{"compound": "a-InGaZnO (In:Ga:Zn = 1:1:2)", "system": "Zn atom (neighbours O at 1.95, 1.98, 2.04 and 2.05 Å; nearest metal Zn at 2.91 Å; 2.74 Å from the defect) at interstitial H (charge 0; as H on metal; nearest metals Zn at 1.8 Å, Zn at 2.4 Å, Zn at 2.4 Å, Zn at 2.7 Å and Zn at 3.1 Å)", "method": "r2SCAN", "remark": "a learned potential made the glass; this form is never the stable one in HSE06", "s contribution to the local spin moment in the PAW sphere [electrons]": -0.002, "atomic p spin population (PAW sphere) [electrons]": -0.002, "d-orbital spin population in the atom's PAW sphere [electrons]": 0.001}
{"compound": "RuAl(110) (clean surface)", "system": "Al atom (bonded to 3 N, and to 2 Ru and Al of the surface) of intact adsorbed Al(NMe2)3, coverage 1.00 per nm²", "method": "r²SCAN ΔSCF on r²SCAN+rVV10 geometries", "remark": "its lab check passed, but had no case like this", "Al 2p3/2 CLS relative to the substrate component [eV]": 1.69, "initial-state term of ΔEB(Al 2p3/2) relative to the substrate line [eV]": 1.12, "final-state relaxation term in BE(Al 2p3/2) − BE(substrate Al 2p3/2) [eV]": 0.57}
{"compound": "CH3C(CH3)N adsorbed on Ni/Si-terminated NiSi(010) (axes b < a < c)", "method": "optB88-vdW//rev-vdW-DF2", "remark": "the same calculation in rev-vdW-DF2 missed its lab check", "formation energy E_f with respect to gaseous CH4, NH3 and H2 [eV]": 1.44}
{"compound": "a-Ga2O3", "system": "O atom (bonded to 4 Ga; 2.21 Å from the defect) at an O vacancy holding two H (charge 0; as two H on metals; the missing O was bonded to 3 Ga; nearest metals Ga at 1.7 Å, Ga at 1.9 Å, Ga at 2.1 Å, Ga at 2.9 Å and Ga at 3.2 Å)", "method": "r2SCAN", "remark": "not checked against measurements; a learned potential made the glass; with the core hole its sign may differ", "initial-state ΔBE(O 1s) vs. the O mean in the defect-free film [eV]": -0.02, "O 1s binding energy shift in the initial-state approximation, relative to the same atom without the defect [eV]": 0.12}
{"compound": "O(2×2)/Ru(0001) surface with hcp-site O at 1/4 ML coverage", "system": "C atom (bonded to 3 H and N; one of 8 alike) of intact adsorbed Ti(NMe2)4, coverage 0.99 per nm²", "method": "PBEsol ΔSCF on r²SCAN+rVV10 geometries", "remark": "not checked against measurements", "C 1s core-level shift (CLS) from C bonded to 3 H and one N in an isolated TDMAT molecule, referred to the vacuum level by adding the adsorbate-free slab's work function [eV]": -0.42}
{"compound": "an extra Cl atom in amorphous Ta2N", "system": "in one cell, at the most stable site, with nearby atoms Ta 2.51, Ta 2.56, Ta 2.67, Ta 2.68, Ta 2.78, N 2.79 Å away", "method": "r2SCAN", "remark": "a most stable site has a host atom moved to another place, and a lower one may have been missed; a learned potential made the glass", "Bader effective charge of Cl [e]": -0.82, "approx. partial volume V_Cl [Å³]": 15.3, "maximum host-atom displacement d_max (found for nitrogen) [Å]": 2.44}
{"compound": "model SiOCH: methylated a-SiO2, 2.8 Si-CH3 nm⁻², 1.4 OH nm⁻²", "system": "reaction O-H* + Hf(NMe2)4 → O-Hf(NMe2)3* + HNMe2 (Hf(NMe2)4 = tetrakis(dimethylamido)hafnium) at a full inhibitor layer of butylphosphonic acid (bound by BuPO3H2 + OH* → PC4H10O3* + H2O; 0.7 per nm²), 1.45 nm² cell, gas at 10 Pa", "method": "transition-state theory on ωB97M-V//r²SCAN+rVV10", "remark": "not checked against measurements; from a constrained structure, not a true saddle; one patch of a glass that a learned potential made; the slab may have a lower form; the top may be a constrained point on the way into the layer; with estimated vibrations", "log10 of the net rate per site in s⁻¹ at 150 °C, for this reaction in the absence of competing ones": -2.5, "log10 of the net rate per site in s⁻¹ at 250 °C, for this reaction in the absence of competing ones": -3.0, "log10 of the net rate per site in s⁻¹ at 350 °C, for this reaction in the absence of competing ones": -3.4}
{"compound": "polar o-HfO2 with 6.25% of the cations replaced by Ca and 3.12% of the O sites left vacant as compensation", "system": "(001) film at -2% biaxial strain, one quasi-random Hf30Ca2O62 cell, single domain, axis 1 the long one and 3 along the polarization as counted from fluorite", "method": "LDA", "remark": "not checked against measurements", "elastic tensor component C11 [GPa]": 429, "elastic tensor component C22 [GPa]": 385, "elastic tensor component C33 [GPa]": 419, "elastic tensor component C23 [GPa]": 154, "elastic tensor component C13 [GPa]": 156, "elastic tensor component C12 [GPa]": 206}
{"compound": "decomposition of Si2H6* to SiH3SiH2* and H* on the Sc/Si-terminated (010) surface of ScSi indexed with c < a < b", "method": "r²SCAN+rVV10//rev-vdW-DF2", "remark": "not checked against measurements", "ΔE_rxn (species adsorbed separately) [eV]": -0.36}
{"compound": "baddeleyite-type HfO2", "system": "substitutional F impurity at the O site, charge 0, spin 1/2, on the O site with 3 Hf at a mean 2.08 Å, about C1 symmetry, nucleus: Hf with 7 O at 2.04 to 2.26 Å, 5.66 Å from the atom with the most spin", "method": "HSE06", "remark": "hardly checked against measurements for such a metal; the orbital term is left out, and may be large; the isotropic part lacks core polarization", "hafnium-177 hyperfine interaction tensor eigenvalue closest to zero [MHz]": 16.7, "intermediate-magnitude principal value of the ¹⁷⁷Hf hyperfine tensor [MHz]": 17.7, "¹⁷⁷Hf principal hyperfine coupling constant (largest in magnitude) [MHz]": 18.2}
{"compound": "tungsten silicide (WSi2)", "space_group": "I4/mmm", "system": "C11b structure, in uniaxial strain normal to (100), lateral lattice held", "method": "PBEsol", "remark": "not checked against measurements; in r2SCAN an instability sets in before the peak", "ideal strength under uniaxial strain (first maximum of the true stress) [GPa]": 43.8, "critical engineering strain εc at peak tensile stress [%]": 21}
{"compound": "reduced-density amorphous InGaZnO4 (ρ = 5.24 g cm⁻³)", "system": "O atom (bonded to 1 In, 1 Ga and 1 Zn; to 2 In, 1 Ga and 1 Zn without the defect; 3.72 Å from the defect) at an O vacancy holding one H (charge +1; as H on metal; the missing O was bonded to 2 In and 1 Ga; nearest metals Ga at 1.8 Å, In at 2.3 Å, In at 2.4 Å, Ga at 3.3 Å and In at 3.4 Å)", "method": "LAK on r²SCAN geometries", "remark": "such values missed their lab check; a learned potential made the glass", "nuclear quadrupole coupling constant C_Q of ¹⁷O [MHz]": -3.92}